formula  symmetry  theory  result
LaGe  Cmcm  r2SCAN  modulus of elasticity in shear 41.2 GPa; elastic modulus 102 GPa; Poisson's ratio σ 0.24; calculated density 6.50 g/cm^3; bulk modulus B 66.4 GPa; Ranganathan–Ostoja-Starzewski anisotropy index 0.59
CsAgB2Br8  P-3  r2SCAN+rVV10  occupied Br 4p band center relative to the valence band maximum -2.12 eV
BaTa2O6  Pmma  r2SCAN shifted to the HSE06 gap  static refractive index n(0) 2.07; high-frequency relative permittivity 4.30; real part of the complex refractive index at 589 nm 2.13; double refraction at long wavelengths 0.141; double refraction for 589 nm light 0.166; Abbe number 28
C10H17N3O5  P-1  r2SCAN+rVV10  average C Bader charge 0.52 e; average H Bader charge 0.29 e; average O Bader charge -1.27 e; average N Bader charge -1.23 e
TlThSe2Cl  P2_1/m  HSE06  theoretical band gap 2.67 eV
Hg3PaSe2Br6  C2/m  r2SCAN+rVV10  mn* at 7° to the bc-plane normal 11 mₑ
Sr2H2Po  I4/mmm  r2SCAN shifted to the HSE06 gap  static refractive index n(0) 2.39; high-frequency relative permittivity 5.70; real part of the complex refractive index at 589 nm 2.61; double refraction at long wavelengths 0.001; double refraction for 589 nm light 0.033; direct absorption edge (α = 1 μm⁻¹) 2.66 eV
Cr2RhN  P-6m2  r2SCAN  electric field gradient Vzz at Cr -1.81 ×10²¹ V/m²; (Vxx − Vyy)/Vzz at the Cr site 0.15; Cr NQCC (absolute value) 6.56 MHz; highest NQR transition frequency for Cr 3.29 MHz; electric field gradient Vzz at Rh -5.22 ×10²¹ V/m²; (Vxx − Vyy)/Vzz at the Rh site 0.18
FeSbO2F2  C2/c  r2SCAN+U  conduction-band effective mass 6.70 mₑ
NpSe4Cl6  P-1  r2SCAN+rVV10  valence band edge splitting ΔEv between spin channels 0.89 eV; CBM offset between the two spin channels 0.02 eV
Ag3SnF7  Cm  r2SCAN  C11 84.5 GPa; C12 58.5 GPa; C13 53.7 GPa; C22 67.7 GPa; C23 62.6 GPa; C33 80.8 GPa
LaEuPd4Si4  P4/mmm  r2SCAN  dNN(Si–Si) 2.41 Å; shortest Pd–Si bond length 2.47 Å; shortest Eu–Si bond length 3.25 Å; shortest La–Si bond length 3.25 Å